formula; space group; system; method; remark; electron effective mass [m_e]
Ga2GeO6Si; P31m; at 12 GPa; r2SCAN; -; 0.38
Na2PdS2 (sodium palladium sulfide); Cmc21; -; vdW-DF3-opt1; -; 0.65
ScAg2GaS4 (scandium silver gallium sulfide); C2; C2-type ordering; r2SCAN; -; 0.36
Li2MgSnS4 (lithium magnesium tin sulfide); I-4; -; TASK; doubtful; 1.08
HgLi2S2SnTe2; P1; -; PBEsol; -; 0.22
C4H5N3O2; P1; -; HSE06+D3; doubtful; 2.63
AlAsSSe3; P1; -; PBEsol+D3(BJ); -; 0.65
ZnGa2S4 (zinc thiogallate); P-3m1; same cell size and shape as ZnIn2S4; rev-vdW-DF2; doubtful: the gap is so narrow that the bands may be inverted; 0.18
CaCu2Se2 (calcium copper selenide); P-3m1; -; HSE12s; -; 0.16
Cl6PtS2; P-1; at 1 GPa; r2SCAN+rVV10; doubtful; 0.76
HgZrF6 (mercury zirconium fluoride); P-31c; -; SG4; doubtful: it relaxed to a cell whose proportions differ from the given one's by over 8%; 0.91
O15Pb5Sb3Ta; P3m1; -; PBEsol; -; 0.48
Rb4CuAu3O8 (rubidium copper gold oxide); Cm; at 1.5 GPa; r2SCAN; -; 2.38
C7H8N4Te; P21; -3% (010) biaxial strain; HISS; -; 4.05
BaTi2O5; Pnma; -; r2SCAN; -; 2.09
Na2CdBr4; Cmmm; -0.75% uniaxial strain along [001]; rSCAN; -; 0.39
MoN4Na2Si; I-4; +3% (001) biaxial strain; HISS; -; 0.97
C9H5N; P-1; +0.75% (001) biaxial strain; rVV10; -; 2.02
Ce2HfO6 (cerium hafnium oxide); P-3m1; uniaxially strained by -3% along [0001]; r2SCAN; doubtful; 4.16
Ba2LaO6Sb; R-3; -1% (0001) biaxial strain; rSCAN; -; 0.68
Br2GaI; C2/m; same cell size and shape as ScBr2I; r2SCAN; -; 0.45
Ga2O8PTa; Cmmm; at 6 GPa; r2SCAN; -; 0.88
ScCsSe2; R-3m; -; PBEsol+SOC; -; 0.49
K2AcBiSe4; P2/m; -; PBEsol; doubtful; 0.29
Pb4SSeTe2; Imma; -; r2SCAN; -; 0.15
CdPb2ZnO4 (cadmium lead zinc oxide); Imm2; at 5 GPa; HSE06; -; 0.24
Ag3AuCd2O8; P-1; -1.2% biaxial strain in the (010) plane; PBEsol; -; 3.41
CaCdZn2O4 (calcium cadmium zinc oxide); P3m1; -; r2SCAN; -; 0.28
C22H12N2O2S; P-1; at 1.5 GPa; AK13; doubtful; 6.05
BaGe3O4; P-62c; -; PBEsol; -; 0.51
GeC (germanium carbide); R3m; -; PBEsol; -; 0.42
Sc3In2N5 (scandium indium nitride); Immm; -; LDA; -; 0.28